Within r2SCAN+rVV10, the reaction Al-O + HBr → Al-Br + H-O of one molecule with one Al-O bond in Al₃O₃N in non-crystalline form (at one 1.93 Å bond picked for a low product, with the attacked Al bonded to 5 O, and the leaving O to 3 Al at angles of 113° and 124° to the bond, before the molecule comes) (remark: a learned potential made the glass) is found to have a net Bader charge of the aluminum atom under attack of 2.50 e and a Bader charge on the leaving O atom of -1.66 e.